Calculated properties

TaB (tantalum monoboride) [No. 225], (110) face, thickness t = 11.4 Å
functional: DFT-PBE
mean nearest-neighbour distance: 2.256 Å
slab thickness between the outermost nuclei: 9.835 Å
minimum atomic pair distance r_min: 2.175 Å